RPBE gives atomic H adsorbed on bare Cu(110) (coverage 0.93 per nm²) a min. d(H–Cu), adsorbate H to surface Cu of 1.66 Å.